formula, space group, measured, method, result
SrPt6Ga12, R-3m, -, DFT (r2SCAN), volume per atom 17 Å3/atom
NpH2, Fm-3m, -, DFT (r2SCAN), small-sphere absorption in water over the 400–700 nm range 22 μm²/μm³; small-sphere absorption in water over the 700–1350 nm range 9.1 μm²/μm³
Sc2RhAl, P4/mmm, -, DFT (r2SCAN), interband ε2 at 3 eV 11; interband ε2 at 5 eV 10
Ca2Pt3AgSn4, "P-4m2, tetragonal", -, DFT (r2SCAN), "L* 82; redness (a*) 0.00; b* 14; CIE 1976 a,b chroma 14"
GaPuO4(OH)2, "P-1, triclinic", -, DFT (r2SCAN), electron mass 16° off the [1−1−1] direction 6.2 m₀; electron mass 16° off the [1−11] direction 10 m₀; electron mass 24° off the [110] direction 13 m₀
Cs3Yb(SO4)3, "Cc, monoclinic", "Cs3Yb(SO4)3 (rhombohedral, R3c): density = 4.04 g/cm³ (pycnometry)", DFT (r2SCAN), theoretical density 3.97 g/cc
RbScP2S6, "Fdd2, orthorhombic", -, r²SCAN+rVV10 shifted to the HSE06 gap, direct absorption onset at α = 1 μm⁻¹ 3.66 eV; calculated absorption edge offset above Eg 0.00 eV; direct absorption onset at α = 10 μm⁻¹ 3.69 eV; direct absorption coefficient at 589 nm 0.00 per μm; ideal solar cell efficiency for a 0.5 μm thick absorber with direct absorption only 0.7 %
FeTa4S8, "P63/mmc, hexagonal", -, DFT (r2SCAN), PDOS(EF) of iron 3d orbitals per eV per atom of Fe 0.98; PDOS(EF) of tantalum 5d orbitals per eV per atom of Ta 0.68; PDOS(EF) of sulfur 3p orbitals per eV per atom of S 0.11